* restructured bare β-Si₃N₄(0001) surface, one impact of a neutral 25 eV Ne atom, normal impact, 0.1 Å off the highest Si site, straight-line path 0.10 Å from an Si 0.6 Å beneath the top and 1.66 Å from an N at the top, slab temperature 0 K: r2SCAN molecular dynamics (remark: one trajectory, not a mean) Ne projectile depth at deepest penetration (from the topmost host atom, positive downward) -0.34 Å, distance of closest approach between the projectile and any N atom 1.85 Å, distance of closest approach between the projectile and any Si atom 1.13 Å, highest recoil energy among the slab's silicon atoms 11.04 eV, highest recoil energy among the slab's nitrogen atoms 5.24 eV